First-principles data

Compound  Symmetry  Method  Result
Ga3P2As  C2/m  HISS+SOC  theoretical electronic band gap 1.41 eV
SbSeO  C2  rVV10  E_form -0.78 eV atom⁻¹